First-principles data

Compound, Symmetry, Case, Functional, Result
NiSi (nickel monosilicide), Pmmn, "substitutional Sb on the Si site, 1/16 substitution", DFT-r2SCAN, lattice constant a 3.167 Å; lattice constant b 3.167 Å; lattice constant c 4.685 Å; mean distance from the doped site to its 6 nearest neighbours 2.488 Å; change in volume per atom 3.867 %
Ti₂Co₄Al₃, P3̄m1, -, DFT-HSE06, density of states within about 0.4 eV of the Fermi level 0.218 states/eV per atom; spin polarisation near the Fermi level 71.21 %; largest spin moment on one atom 1.690 μB
BaMg₂Ga₆, Immm, "substitutional Sr on the Ba site, 1/4 substitution", PET-MAD-S 1.6 (machine-learned potential), substitution energy 0.15 eV
CdHgAsBr, Pmma, "sheet, 1L", r2SCAN+D3(BJ), cleavage energy 0.38 J/m²